H-passivated Si(001)-(2×1) with nonrebonded SB step edges, reaction SiHCl3(g) + H* → SiHCl2* + HCl(g) (exchange with a surface group; the two bonds swap partners) at a surface Si atom at a step's edge, 4.73 nm² simulation cell; r²SCAN+rVV10; zero-point vibrational contribution to the activation energy out of the adsorbed precursor state -0.09 eV; zero-point vibrational energy (ZPVE) correction to the TS energy, relative to the separated reactants -0.07 eV; ΔZPE_ads before reaction 0.01 eV; change in the reaction energy on including ZPE, for separated reactants going to separated products -0.04 eV
silanol-terminated SiO2(101) in the α-cristobalite structure, αOH = 4.9 OH/nm² (single silanols only), reaction O-AlMe(OiPr)* + H → O-AlMe(OCMe2)* + H2 (hydrogen abstraction by a radical; following O-H* + AlMe2(OiPr) → O-AlMe(OiPr)* + CH4; the grafted Al is bonded to one O and one OH of the surface), 1.63 nm² simulation cell; r²SCAN+rVV10; zero-point vibrational contribution to the activation energy out of the adsorbed precursor state -0.04 eV; zero-point vibrational energy (ZPVE) correction to the TS energy, relative to the separated reactants -0.05 eV; ΔZPE_ads before reaction -0.01 eV; change in the reaction energy on including ZPE, for separated reactants going to separated products -0.11 eV